Relaxed structures from a DFT study of W(NtBu)2(NMe2)2 adsorbed on Si0.5Ge0.5(100), with OH on each dimer's Si and H on its Ge, on alternate sides of the row

They can include metastable forms and reference structures, such as a clean host or a free molecule. Learned potentials proposed many of the starting structures, and made any amorphous part.

A slab (C12Ge56H78N4O8Si56W), relaxed in r2SCAN+rVV10 with the first 64 atoms held:
215
Lattice="15.6507 0 0 0 15.6507 0 0 0 35" pbc="T T F"
H 3.106 1.932 5.044
H 12.511 1.949 5.015
H 0.802 1.977 5.049
H 4.72 1.985 5.044
H 7.021 1.953 5.046
H 8.6 1.961 5.017
H 10.97 1.971 5.021
H 14.876 1.952 5.017
H 0.786 5.855 5
H 3.148 5.877 5.029
H 4.722 5.863 5.037
H 7.016 5.871 5.036
H 8.607 5.855 5.006
H 10.966 5.875 5.018
H 12.543 5.861 5.042
H 14.841 5.87 5.036
H 0.775 9.786 5.017
H 3.144 9.796 5.021
H 4.685 9.774 5.015
H 7.051 9.777 5.017
H 8.627 9.803 5.049
H 10.931 9.757 5.044
H 12.545 9.81 5.044
H 14.847 9.778 5.046
H 0.782 13.68 5.006
H 3.14 13.701 5.018
H 4.718 13.687 5.042
H 7.015 13.696 5.036
H 8.612 13.68 5
H 10.973 13.703 5.029
H 12.547 13.688 5.037
H 14.841 13.697 5.036
Si 1.956 1.956 5.959
Si 5.869 1.956 5.959
Ge 9.782 1.956 5.959
Ge 13.694 1.956 5.959
Ge 1.956 5.869 5.959
Si 5.869 5.869 5.959
Ge 9.782 5.869 5.959
Si 13.694 5.869 5.959
Ge 1.956 9.782 5.959
Ge 5.869 9.782 5.959
Si 9.782 9.782 5.959
Si 13.694 9.782 5.959
Ge 1.956 13.694 5.959
Si 5.869 13.694 5.959
Ge 9.782 13.694 5.959
Si 13.694 13.694 5.959
Ge 1.956 0 7.343
Si 5.869 0 7.343
Si 9.782 0 7.343
Si 13.694 0 7.343
Si 1.956 3.913 7.343
Ge 5.869 3.913 7.343
Ge 9.782 3.913 7.343
Ge 13.694 3.913 7.343
Si 1.956 7.825 7.343
Si 5.869 7.825 7.343
Ge 9.782 7.825 7.343
Si 13.694 7.825 7.343
Ge 1.956 11.738 7.343
Ge 5.869 11.738 7.343
Si 9.782 11.738 7.343
Ge 13.694 11.738 7.343
Ge 7.827 0.001 8.726
Ge 0.028 3.921 8.737
Si 11.737 3.929 8.716
Si 3.889 3.957 8.702
Ge 0 7.834 8.718
Si 3.913 7.766 8.673
Si 11.765 7.794 8.688
Ge 7.853 11.75 8.746
Si 3.914 11.762 8.715
Si 11.713 11.785 8.708
Si 3.94 15.616 8.69
Si 11.738 15.586 8.68
Ge 7.822 3.951 8.787
Ge 7.795 7.801 8.761
Ge 15.648 11.785 8.786
Ge 15.619 15.62 8.762
Ge 11.752 1.924 9.995
Ge 3.934 1.95 9.991
Ge 3.93 9.757 9.986
Ge 11.758 9.776 9.996
Si 7.806 1.959 10.069
Si 15.633 1.959 10.055
Si 3.934 5.869 10.126
Si 7.812 9.786 10.066
Si 15.631 9.793 10.06
Si 11.757 13.693 10.146
Si 7.788 5.884 10.216
Ge 11.755 5.869 10.158
Ge 15.649 5.881 10.205
Ge 3.931 13.696 10.172
Ge 7.826 13.705 10.233
Si 15.614 13.709 10.232
Ge 1.946 1.924 11.376
Si 5.874 1.941 11.363
Ge 9.769 1.928 11.394
Si 13.703 1.975 11.352
Ge 1.947 9.769 11.376
Si 5.873 9.803 11.354
Ge 9.777 9.755 11.395
Si 13.704 9.778 11.359
Ge 2.013 5.869 11.61
Si 5.838 5.895 11.56
Ge 9.752 5.899 11.616
Si 13.697 5.868 11.609
Ge 1.93 13.727 11.636
Si 5.866 13.697 11.639
Si 13.664 13.715 11.583
Ge 9.841 13.691 11.651
Si 5.867 0.107 12.844
Si 13.714 0.123 12.803
Si 13.697 3.823 12.824
Si 5.876 7.942 12.79
Si 13.714 7.921 12.803
Si 5.865 11.635 12.844
Si 1.946 0.11 12.928
Ge 1.978 3.801 12.929
Ge 5.841 3.832 12.851
Ge 9.807 3.825 12.92
Si 9.765 7.916 12.921
Ge 1.976 11.64 12.933
Ge 13.66 11.644 12.88
Ge 9.768 0.091 13.015
Ge 1.958 7.915 12.961
Ge 9.822 11.613 12.981
Ge 3.928 0.727 14.128
Si 15.624 0.675 14.079
Ge 11.831 0.818 14.124
Ge 15.598 3.143 14.118
Si 3.94 3.186 14.144
Si 11.812 3.267 14.095
Si 7.784 8.465 14.074
Ge 11.774 8.499 14.087
Si 15.594 8.493 14.119
Ge 3.99 8.601 14.134
Ge 7.772 10.94 14.131
Si 3.977 11.059 14.109
Si 7.735 0.736 14.158
Ge 7.804 3.181 14.154
Si 11.782 10.951 14.202
Ge 15.628 10.956 14.162
H 11.87 7.888 15.5
O 15.626 0.026 15.609
H 3.978 0.164 15.559
H 11.978 0.348 15.582
H 7.763 3.711 15.598
H 15.557 3.671 15.564
O 11.936 3.923 15.616
O 7.731 7.765 15.581
O 15.577 7.84 15.645
H 4.079 8.058 15.576
H 7.725 11.467 15.579
H 15.597 11.479 15.612
O 4.092 11.723 15.628
H 10.77 13.786 15.595
O 4.08 3.832 15.664
O 11.957 11.472 15.745
O 7.587 0.325 15.756
H 6.851 7.614 15.939
H 14.71 7.667 16.023
H 7.282 15.09 15.978
H 14.779 0.023 16.064
H 11.137 3.914 16.15
H 3.289 11.716 16.156
H 9.154 13.441 16.235
H 3.335 3.713 16.258
C 10.084 13.977 16.431
H 11.357 11.135 16.457
H 9.87 15.051 16.462
H 10.116 8.775 16.639
H 6.39 13.116 16.738
H 8.727 9.792 17.062
H 12.663 13.974 17.185
H 6.232 10.678 17.306
C 9.636 9.339 17.447
H 12.27 9.201 17.676
N 10.674 13.528 17.678
C 6.21 13.383 17.784
H 5.135 13.528 17.907
N 10.536 10.363 17.966
C 11.924 14.202 17.966
H 6.718 14.32 18.023
H 11.782 15.291 17.992
H 9.358 8.615 18.226
C 6.046 10.936 18.35
C 11.775 9.776 18.469
H 4.966 11.009 18.494
N 8.138 12.124 18.499
W 9.887 12.09 18.73
C 6.723 12.266 18.704
H 12.463 10.554 18.801
H 12.32 13.876 18.927
H 6.434 10.138 18.987
H 11.581 9.101 19.312
C 6.437 12.624 20.164
H 5.363 12.736 20.331
N 10.485 12.23 20.384
H 6.931 13.561 20.426
H 6.814 11.84 20.823
H 12.784 12.147 21.7
H 12.195 13.817 21.685
C 10.626 12.326 21.81
H 9.705 14.283 21.91
H 11.144 10.23 22.009
C 12.041 12.828 22.12
H 9.416 10.571 22.189
H 8.582 12.942 22.175
C 10.419 10.935 22.419
C 9.591 13.303 22.375
H 12.199 12.895 23.198
H 10.54 10.968 23.505
H 9.716 13.412 23.455

A slab (C12Ge56H78N4O8Si56W), relaxed in r2SCAN+rVV10 with the first 64 atoms held:
215
Lattice="15.6507 0 0 0 15.6507 0 0 0 35" pbc="T T F"
H 3.106 1.932 5.044
H 12.511 1.949 5.015
H 0.802 1.977 5.049
H 4.72 1.985 5.044
H 7.021 1.953 5.046
H 8.6 1.961 5.017
H 10.97 1.971 5.021
H 14.876 1.952 5.017
H 0.786 5.855 5
H 3.148 5.877 5.029
H 4.722 5.863 5.037
H 7.016 5.871 5.036
H 8.607 5.855 5.006
H 10.966 5.875 5.018
H 12.543 5.861 5.042
H 14.841 5.87 5.036
H 0.775 9.786 5.017
H 3.144 9.796 5.021
H 4.685 9.774 5.015
H 7.051 9.777 5.017
H 8.627 9.803 5.049
H 10.931 9.757 5.044
H 12.545 9.81 5.044
H 14.847 9.778 5.046
H 0.782 13.68 5.006
H 3.14 13.701 5.018
H 4.718 13.687 5.042
H 7.015 13.696 5.036
H 8.612 13.68 5
H 10.973 13.703 5.029
H 12.547 13.688 5.037
H 14.841 13.697 5.036
Si 1.956 1.956 5.959
Si 5.869 1.956 5.959
Ge 9.782 1.956 5.959
Ge 13.694 1.956 5.959
Ge 1.956 5.869 5.959
Si 5.869 5.869 5.959
Ge 9.782 5.869 5.959
Si 13.694 5.869 5.959
Ge 1.956 9.782 5.959
Ge 5.869 9.782 5.959
Si 9.782 9.782 5.959
Si 13.694 9.782 5.959
Ge 1.956 13.694 5.959
Si 5.869 13.694 5.959
Ge 9.782 13.694 5.959
Si 13.694 13.694 5.959
Ge 1.956 0 7.343
Si 5.869 0 7.343
Si 9.782 0 7.343
Si 13.694 0 7.343
Si 1.956 3.913 7.343
Ge 5.869 3.913 7.343
Ge 9.782 3.913 7.343
Ge 13.694 3.913 7.343
Si 1.956 7.825 7.343
Si 5.869 7.825 7.343
Ge 9.782 7.825 7.343
Si 13.694 7.825 7.343
Ge 1.956 11.738 7.343
Ge 5.869 11.738 7.343
Si 9.782 11.738 7.343
Ge 13.694 11.738 7.343
Ge 7.825 0.004 8.722
Ge 0.026 3.921 8.741
Si 11.738 3.936 8.713
Si 3.889 3.953 8.706
Ge 0 7.837 8.723
Si 3.913 7.766 8.675
Si 11.765 7.794 8.688
Ge 7.852 11.748 8.741
Si 3.913 11.759 8.719
Si 11.716 11.784 8.704
Si 3.939 15.613 8.692
Si 11.739 15.59 8.675
Ge 7.824 3.954 8.784
Ge 7.796 7.795 8.758
Ge 15.648 11.784 8.79
Ge 15.621 15.619 8.765
Ge 3.929 1.944 9.999
Ge 11.75 1.932 9.984
Ge 3.931 9.754 9.993
Ge 11.766 9.777 9.992
Si 7.803 1.963 10.063
Si 15.63 1.956 10.061
Si 3.939 5.868 10.126
Si 7.811 9.781 10.054
Si 15.639 9.795 10.072
Si 11.763 13.694 10.133
Si 7.797 5.882 10.218
Ge 11.752 5.872 10.162
Ge 15.637 5.883 10.211
Ge 3.923 13.695 10.177
Ge 7.813 13.706 10.221
Si 15.625 13.708 10.238
Si 13.692 1.981 11.349
Ge 1.94 1.912 11.392
Si 5.876 1.94 11.364
Ge 9.77 1.944 11.38
Ge 9.777 9.749 11.375
Ge 1.954 9.786 11.395
Si 5.882 9.795 11.35
Si 13.706 9.773 11.366
Ge 2.009 5.872 11.598
Si 5.85 5.891 11.557
Ge 9.757 5.901 11.632
Si 13.683 5.878 11.625
Si 5.859 13.689 11.637
Ge 9.836 13.695 11.614
Si 13.67 13.72 11.572
Ge 1.933 13.715 11.666
Si 5.873 0.1 12.837
Si 13.699 0.125 12.792
Si 13.679 3.823 12.829
Si 5.898 7.931 12.789
Si 13.699 7.93 12.835
Si 5.859 11.626 12.835
Ge 1.975 3.81 12.92
Ge 5.852 3.83 12.852
Ge 9.804 3.817 12.935
Si 9.775 7.932 12.923
Ge 9.802 11.624 12.931
Ge 13.682 11.653 12.868
Si 1.931 0.103 12.963
Ge 9.776 0.09 12.966
Ge 1.954 7.909 12.953
Ge 2.012 11.636 12.991
Ge 3.938 0.749 14.115
Si 7.767 0.676 14.135
Si 15.589 0.707 14.081
Ge 11.812 0.782 14.132
Si 3.939 3.205 14.132
Si 11.806 3.24 14.114
Ge 15.594 3.166 14.108
Si 7.802 8.493 14.075
Si 15.599 8.492 14.128
Ge 3.999 8.561 14.11
Ge 11.76 8.555 14.119
Ge 7.773 10.959 14.116
Si 11.767 11.015 14.142
Ge 7.801 3.138 14.161
Si 4.022 11.012 14.168
Ge 15.636 10.954 14.172
H 4.092 7.97 15.533
O 15.476 0.119 15.634
H 4.033 0.227 15.56
H 11.908 0.24 15.575
H 7.76 3.674 15.605
H 15.553 3.683 15.558
O 11.937 3.896 15.633
O 7.802 7.842 15.604
H 11.814 7.995 15.554
H 7.743 11.475 15.565
H 15.57 11.468 15.623
O 7.78 0.036 15.666
O 4.067 3.833 15.662
O 15.595 7.836 15.655
O 4.221 11.566 15.687
O 11.892 11.643 15.673
H 1.516 13.664 15.73
H 14.583 0.086 15.989
H 14.73 7.69 16.049
H 6.944 7.78 16.035
H 6.929 15.565 16.099
H 3.275 3.806 16.206
H 11.141 3.892 16.171
H 11.099 11.612 16.215
H 3.169 13.659 16.368
H 3.82 11.076 16.481
C 2.136 13.909 16.603
H 2.043 14.986 16.777
H 6.201 13.2 16.865
H 2.306 8.797 16.994
H 15.293 13.198 17.256
H 1.278 10.165 17.432
H 4.625 8.793 17.592
H 4.951 15.281 17.651
C 2.128 9.563 17.758
N 1.678 13.157 17.764
C 6.691 13.174 17.841
H 7.613 13.759 17.799
N 3.316 10.403 17.924
H 6.95 12.134 18.051
C 0.295 13.452 18.1
C 4.475 9.604 18.314
H 5.367 10.23 18.333
H 0.168 14.522 18.306
H 6.339 0.143 18.645
C 5.428 15.189 18.631
H 1.855 9.056 18.693
W 2.963 12.172 18.838
N 4.534 12.962 18.862
C 5.75 13.719 18.924
H 15.639 12.879 18.973
H 4.343 9.149 19.305
H 4.737 15.586 19.377
C 6.4 13.587 20.303
H 7.342 14.139 20.339
N 2.232 11.857 20.417
H 6.602 12.538 20.525
H 5.737 13.979 21.076
H 1.309 9.825 21.844
H 15.631 11.982 21.814
C 2.142 11.826 21.852
H 0.816 13.539 21.92
H 3.07 9.876 22.015
H 3.341 13.604 22.143
H 4.266 12.098 22.166
C 2.138 10.362 22.307
C 0.828 12.502 22.26
C 3.329 12.564 22.475
H 0.713 12.49 23.346
H 2.036 10.297 23.392
H 3.269 12.544 23.565

A slab (C12Ge56H78N4O8Si56W), relaxed in r2SCAN+rVV10 with the first 64 atoms held:
215
Lattice="15.6507 0 0 0 15.6507 0 0 0 35" pbc="T T F"
H 3.106 1.932 5.044
H 12.511 1.949 5.015
H 0.802 1.977 5.049
H 4.72 1.985 5.044
H 7.021 1.953 5.046
H 8.6 1.961 5.017
H 10.97 1.971 5.021
H 14.876 1.952 5.017
H 0.786 5.855 5
H 3.148 5.877 5.029
H 4.722 5.863 5.037
H 7.016 5.871 5.036
H 8.607 5.855 5.006
H 10.966 5.875 5.018
H 12.543 5.861 5.042
H 14.841 5.87 5.036
H 0.775 9.786 5.017
H 3.144 9.796 5.021
H 4.685 9.774 5.015
H 7.051 9.777 5.017
H 8.627 9.803 5.049
H 10.931 9.757 5.044
H 12.545 9.81 5.044
H 14.847 9.778 5.046
H 0.782 13.68 5.006
H 3.14 13.701 5.018
H 4.718 13.687 5.042
H 7.015 13.696 5.036
H 8.612 13.68 5
H 10.973 13.703 5.029
H 12.547 13.688 5.037
H 14.841 13.697 5.036
Si 1.956 1.956 5.959
Si 5.869 1.956 5.959
Ge 9.782 1.956 5.959
Ge 13.694 1.956 5.959
Ge 1.956 5.869 5.959
Si 5.869 5.869 5.959
Ge 9.782 5.869 5.959
Si 13.694 5.869 5.959
Ge 1.956 9.782 5.959
Ge 5.869 9.782 5.959
Si 9.782 9.782 5.959
Si 13.694 9.782 5.959
Ge 1.956 13.694 5.959
Si 5.869 13.694 5.959
Ge 9.782 13.694 5.959
Si 13.694 13.694 5.959
Ge 1.956 0 7.343
Si 5.869 0 7.343
Si 9.782 0 7.343
Si 13.694 0 7.343
Si 1.956 3.913 7.343
Ge 5.869 3.913 7.343
Ge 9.782 3.913 7.343
Ge 13.694 3.913 7.343
Si 1.956 7.825 7.343
Si 5.869 7.825 7.343
Ge 9.782 7.825 7.343
Si 13.694 7.825 7.343
Ge 1.956 11.738 7.343
Ge 5.869 11.738 7.343
Si 9.782 11.738 7.343
Ge 13.694 11.738 7.343
Ge 7.827 0.011 8.722
Ge 0.027 3.928 8.746
Si 11.743 3.938 8.72
Si 3.887 3.966 8.709
Ge 0.001 7.826 8.722
Si 3.912 7.762 8.679
Si 11.767 7.792 8.694
Si 3.911 11.746 8.718
Ge 7.85 11.756 8.734
Si 11.717 11.777 8.705
Si 3.943 15.62 8.684
Si 11.739 15.589 8.676
Ge 7.819 3.954 8.781
Ge 7.796 7.796 8.758
Ge 15.646 11.776 8.787
Ge 15.619 15.621 8.759
Ge 11.759 1.929 9.989
Ge 3.94 1.954 9.987
Ge 3.909 9.742 10.007
Si 7.799 9.792 10.042
Ge 11.768 9.774 10.006
Si 7.807 1.968 10.068
Si 15.634 1.957 10.056
Si 3.919 5.875 10.149
Si 15.637 9.783 10.065
Ge 3.941 13.695 10.147
Si 11.762 13.689 10.127
Ge 0.007 5.883 10.232
Si 7.782 5.878 10.214
Ge 11.769 5.874 10.182
Ge 7.822 13.712 10.214
Si 15.618 13.707 10.22
Si 5.873 9.798 11.343
Ge 1.953 1.926 11.37
Ge 9.778 1.949 11.382
Si 5.876 1.951 11.367
Si 13.704 1.96 11.357
Ge 1.925 9.738 11.416
Si 13.721 9.75 11.374
Ge 9.76 9.767 11.364
Si 5.837 5.9 11.568
Ge 9.744 5.888 11.611
Ge 1.948 13.728 11.602
Si 5.867 13.701 11.62
Ge 9.841 13.699 11.615
Si 13.666 13.707 11.564
Ge 2.005 5.934 11.667
Si 13.712 5.88 11.655
Si 5.878 0.104 12.831
Si 13.707 0.096 12.802
Si 13.704 3.797 12.84
Si 5.855 7.95 12.797
Si 5.882 11.642 12.814
Si 1.962 0.094 12.9
Ge 1.979 3.808 12.919
Ge 5.848 3.835 12.867
Ge 9.811 3.821 12.942
Si 9.704 7.925 12.871
Si 13.7 7.939 12.883
Ge 9.801 11.636 12.946
Ge 13.711 11.638 12.855
Ge 2.031 11.661 12.901
Ge 9.788 0.095 12.964
Ge 1.791 7.96 13.096
Ge 11.676 8.498 14.046
Si 15.639 0.614 14.052
Ge 3.935 0.722 14.111
Si 7.774 0.674 14.126
Ge 11.822 0.777 14.141
Ge 15.619 3.062 14.103
Si 3.933 3.18 14.139
Si 11.82 3.239 14.115
Si 7.766 8.493 14.064
Ge 3.95 8.613 14.105
Si 11.778 10.945 14.088
Ge 7.77 10.958 14.122
Si 4.015 11.072 14.096
Ge 7.806 3.136 14.163
Ge 0.064 11.055 14.173
Si 15.355 8.612 14.48
H 14.805 5.765 14.648
H 1.514 6.065 15.157
H 3.982 0.163 15.548
H 11.664 7.981 15.498
H 11.901 0.236 15.584
H 15.598 3.506 15.581
H 7.769 3.663 15.611
O 11.961 3.909 15.634
C 14.604 6.247 15.61
H 13.589 6.645 15.606
O 7.789 7.836 15.592
H 4.149 8.11 15.559
H 7.716 11.484 15.569
H 15.641 11.73 15.562
O 4.174 11.767 15.594
O -0.001 15.62 15.586
O 7.769 0.026 15.655
O 4.044 3.797 15.68
O 12.051 11.417 15.678
O 14.184 9.181 15.845
H 13.657 9.996 15.832
N 15.596 7.323 15.856
C 1.261 6.69 16.022
H 6.932 7.755 16.019
H 6.905 15.508 16.04
H 14.792 15.553 16.015
H 11.156 3.935 16.161
H 2.029 7.448 16.154
H 3.472 11.592 16.227
H 3.343 3.54 16.285
H 11.333 11.243 16.295
H 14.678 5.498 16.397
H 1.235 6.055 16.912
H 3.316 9.714 17.284
W 14.939 8.462 17.691
H 13.419 11.777 17.814
H 12.914 4.892 18.026
H 2.532 11.135 18.026
N 0.874 9.083 18.146
H 15.391 4.472 18.226
H 11.652 9.95 18.247
C 3.018 10.176 18.228
H 3.025 7.431 18.333
H 15.089 11.396 18.253
N 13.752 9.803 18.52
C 14.049 11.224 18.524
N 14.458 7.014 18.564
H 3.917 10.36 18.819
C 12.396 9.538 18.948
H 12.22 8.467 19.026
C 2.04 9.26 18.97
C 12.908 5.226 19.066
C 15.382 4.868 19.243
H 12.09 5.937 19.194
C 2.701 7.91 19.259
H 0.697 5.335 19.445
C 14.247 5.884 19.424
H 13.871 11.644 19.524
H 12.722 4.363 19.708
H 1.992 7.251 19.762
H 15.25 4.03 19.93
H 3.574 8.04 19.902
H 12.204 10.002 19.926
H 1.129 10.879 20.092
C 1.602 9.915 20.285
H 0.88 9.278 20.799
C 14.224 6.379 20.875
H 2.464 10.073 20.938
H 13.442 7.127 21.007
H 15.181 6.836 21.131
H 14.035 5.549 21.56

A slab (C12Ge56H78N4O8Si56W), relaxed in r2SCAN+rVV10 with the first 64 atoms held:
215
Lattice="15.6507 0 0 0 15.6507 0 0 0 35" pbc="T T F"
H 3.106 1.932 5.044
H 12.511 1.949 5.015
H 0.802 1.977 5.049
H 4.72 1.985 5.044
H 7.021 1.953 5.046
H 8.6 1.961 5.017
H 10.97 1.971 5.021
H 14.876 1.952 5.017
H 0.786 5.855 5
H 3.148 5.877 5.029
H 4.722 5.863 5.037
H 7.016 5.871 5.036
H 8.607 5.855 5.006
H 10.966 5.875 5.018
H 12.543 5.861 5.042
H 14.841 5.87 5.036
H 0.775 9.786 5.017
H 3.144 9.796 5.021
H 4.685 9.774 5.015
H 7.051 9.777 5.017
H 8.627 9.803 5.049
H 10.931 9.757 5.044
H 12.545 9.81 5.044
H 14.847 9.778 5.046
H 0.782 13.68 5.006
H 3.14 13.701 5.018
H 4.718 13.687 5.042
H 7.015 13.696 5.036
H 8.612 13.68 5
H 10.973 13.703 5.029
H 12.547 13.688 5.037
H 14.841 13.697 5.036
Si 1.956 1.956 5.959
Si 5.869 1.956 5.959
Ge 9.782 1.956 5.959
Ge 13.694 1.956 5.959
Ge 1.956 5.869 5.959
Si 5.869 5.869 5.959
Ge 9.782 5.869 5.959
Si 13.694 5.869 5.959
Ge 1.956 9.782 5.959
Ge 5.869 9.782 5.959
Si 9.782 9.782 5.959
Si 13.694 9.782 5.959
Ge 1.956 13.694 5.959
Si 5.869 13.694 5.959
Ge 9.782 13.694 5.959
Si 13.694 13.694 5.959
Ge 1.956 0 7.343
Si 5.869 0 7.343
Si 9.782 0 7.343
Si 13.694 0 7.343
Si 1.956 3.913 7.343
Ge 5.869 3.913 7.343
Ge 9.782 3.913 7.343
Ge 13.694 3.913 7.343
Si 1.956 7.825 7.343
Si 5.869 7.825 7.343
Ge 9.782 7.825 7.343
Si 13.694 7.825 7.343
Ge 1.956 11.738 7.343
Ge 5.869 11.738 7.343
Si 9.782 11.738 7.343
Ge 13.694 11.738 7.343
Ge 7.827 0 8.727
Ge 0.027 3.919 8.738
Si 11.738 3.929 8.716
Si 3.889 3.96 8.7
Ge 0.001 7.832 8.719
Si 3.913 7.766 8.674
Si 11.764 7.795 8.69
Si 3.914 11.759 8.715
Ge 7.853 11.751 8.745
Si 11.714 11.786 8.707
Si 3.94 15.616 8.688
Si 11.738 15.586 8.68
Ge 7.822 3.952 8.786
Ge 7.796 7.803 8.764
Ge 15.648 11.785 8.786
Ge 15.618 15.619 8.763
Ge 11.753 1.924 9.995
Ge 3.931 1.953 9.985
Ge 3.932 9.754 9.989
Ge 11.757 9.779 9.996
Si 7.806 1.961 10.068
Si 15.629 1.957 10.057
Si 3.934 5.871 10.128
Si 7.813 9.791 10.069
Si 15.635 9.792 10.06
Si 11.757 13.693 10.146
Si 7.787 5.883 10.216
Ge 11.755 5.869 10.158
Ge 15.648 5.878 10.207
Ge 3.93 13.695 10.167
Ge 7.828 13.702 10.234
Si 15.614 13.708 10.232
Ge 1.946 1.925 11.372
Si 5.87 1.945 11.355
Ge 9.77 1.93 11.392
Si 13.699 1.97 11.359
Ge 1.949 9.769 11.38
Si 5.875 9.799 11.359
Ge 9.777 9.773 11.399
Si 13.706 9.776 11.355
Ge 2.011 5.871 11.611
Si 5.839 5.898 11.563
Ge 9.751 5.896 11.615
Si 13.695 5.863 11.611
Ge 1.931 13.727 11.634
Si 5.863 13.696 11.633
Si 13.664 13.714 11.583
Ge 9.844 13.685 11.655
Si 5.861 0.108 12.828
Si 13.708 0.117 12.812
Ge 5.838 3.832 12.848
Si 13.692 3.818 12.831
Si 5.88 7.941 12.805
Si 13.713 7.919 12.799
Si 5.863 11.636 12.841
Si 1.946 0.112 12.921
Ge 1.976 3.801 12.927
Ge 9.81 3.823 12.925
Si 9.759 7.922 12.905
Ge 1.982 11.642 12.936
Ge 13.658 11.641 12.873
Ge 9.769 0.089 13.007
Ge 1.955 7.915 12.966
Ge 9.832 11.619 13.008
Ge 3.928 0.727 14.121
Si 7.731 0.737 14.132
Si 15.626 0.674 14.076
Ge 11.823 0.799 14.143
Ge 15.599 3.14 14.118
Si 3.937 3.185 14.141
Ge 7.801 3.179 14.15
Si 11.81 3.253 14.108
Si 7.795 8.481 14.079
Ge 11.765 8.494 14.069
Si 15.588 8.499 14.121
Ge 3.988 8.601 14.138
Ge 7.767 10.951 14.135
Si 3.982 11.059 14.117
Si 11.8 10.941 14.226
Ge 15.628 10.96 14.153
H 11.833 7.845 15.463
O 15.639 0.032 15.607
H 3.978 0.162 15.551
H 11.95 0.304 15.597
H 7.757 3.697 15.598
H 15.561 3.666 15.565
O 11.933 3.918 15.626
O 7.785 7.811 15.602
H 4.073 8.058 15.58
H 7.682 11.461 15.588
H 15.602 11.482 15.601
O 4.11 11.714 15.638
O 7.565 0.301 15.726
O 4.074 3.828 15.663
O 15.554 7.865 15.656
O 12.006 11.438 15.767
H 7.365 15.027 15.902
H 6.917 7.694 16
H 14.683 7.654 16.005
H 14.782 15.557 16.027
H 3.319 3.719 16.247
H 11.14 3.886 16.168
H 3.31 11.71 16.172
H 9.494 13.127 16.209
H 9.678 14.896 16.274
H 11.719 10.887 16.551
H 11.071 13.828 16.561
H 9.992 8.834 16.744
C 9.999 13.953 16.718
H 13.899 12.883 16.915
H 9.26 10.34 17.338
H 12.168 8.214 17.394
H 15.147 13.987 17.537
C 9.902 9.501 17.608
C 14.183 13.521 17.754
H 7.668 13.168 17.919
H 13.423 14.3 17.864
N 11.221 9.993 18.01
H 15.211 11.005 18.05
H 7.759 14.939 18.094
C 9.678 13.935 18.215
C 12.156 8.894 18.253
H 9.408 8.929 18.406
H 13.162 9.287 18.407
C 8.163 13.988 18.445
H 9.973 0.413 18.497
H 0.714 12.157 18.745
N 10.18 12.707 18.77
H 11.43 15.083 18.763
C 15.404 11.66 18.902
C 10.35 15.124 18.909
C 14.281 12.695 19.041
H 11.875 8.3 19.134
W 11.354 11.513 19.314
N 13.051 11.99 19.272
H 7.939 13.895 19.509
H 15.472 11.048 19.803
H 10.145 15.104 19.982
H 15.489 14.162 20.093
C 14.556 13.613 20.238
H 13.742 14.33 20.354
H 8.858 11.482 20.982
N 10.882 10.943 21.122
H 14.633 13.028 21.156
H 12.835 10.362 21.633
C 9.567 11.113 21.719
H 9.197 10.158 22.113
C 11.854 10.467 22.093
H 11.55 9.493 22.495
H 9.609 11.823 22.555
H 11.936 11.165 22.937
